Computed values

| Crystal | Space group | Method | Remark | CBM effective mass [m_e] |
|---|---|---|---|---|
| cesium nitrate (CsNO3) | R32 | MS-B86bl | - | 2.22 |
| Al2CO | R-3m | TPSS | - | 0.28 |
| B5N2P2As | I-4m2 | r2SCAN meta-GGA | - | 0.29 |
| Be3Zn2Se5 | R3m | vdW-DF2 | - | 0.19 |
| YSc4InN6 | P3m1 | TASK | - | 0.42 |
| GaZnCsF6 | P312 | r2SCAN+SOC | - | 0.56 |
| Rb3Cs3H3BrCl2 | Cm | r2SCAN+D3(BJ)-ATM | - | 0.51 |
| Zn2SiGePAs3 | P1 | WC | doubtful | 0.16 |
| Sn5CdS6 | C2/m | r2SCAN meta-GGA | - | 0.21 |
| VNO | I41md | MS0 | - | 0.48 |
| PbAuAs | R3m | r2SCAN meta-GGA | doubtful: the gap is so narrow that the bands may be inverted | 0.14 |
| Re2SrBa2O8 | R-3m | GGA-PBEsol | not the ground state; doubtful: the gap is so narrow that the bands may be inverted | 1.30 |
| I4BrCl | C2 | optB86b-vdW | - | 0.92 |
| Tl2MgCaI6 | Pm | r2SCAN+rVV10 | doubtful | 0.57 |
| TaGaBa2O6 | Fm-3m | r2SCAN meta-GGA | doubtful | 1.24 |
| PbCa2I6 | C2/m | rVV10 | - | 0.60 |
| AuLaS2 | R-3m | vdW-DF | - | 0.95 |
| ZnMgCdS3 | Cc | OFR2 | - | 0.20 |
| Mg3Zn3S2Se2Te2 | C2 | r2SCAN+SOC | - | 0.19 |
| Zn2MgS3 | P3m1 | DFT-LDA | - | 0.18 |
| AlZn2AgO4 | I-42m | r2SCAN meta-GGA | - | 0.27 |
| KRb3H4 | Cmmm | r2SCAN+D3(BJ) | doubtful | 0.50 |
| AlZnSbTe | R3m | WC | - | 0.09 |
| Sc2O2Se | P-3m1 | rVV10 | - | 0.79 |
| Ca6S5 | C2/m | r2SCAN meta-GGA | doubtful | 0.61 |
| Rb2GeCl5Br | I4mm | MVS | - | 0.64 |
| Al3PAsSb | C222 | HSE06 hybrid DFT | - | 0.24 |
| Tl2SnZn2Te4 | C2/m | HISS | - | 0.21 |
| BeHgC4N4S4 | I-4 | GGA-PBEsol | - | 2.48 |
| InKSi2O6 | C2/c | PBEsol+D3 | - | 0.44 |
| Sn4ZnSe5 | I4 | r2SCAN meta-GGA | - | 0.24 |
| Ga2SrSe2Te2 | Cccm | r2SCAN meta-GGA | - | 0.34 |